Crystal  Space group  Functional  Volume [Å³/atom]
orthorhombic Ca2Al3Ga5  #21  r²SCAN  19.8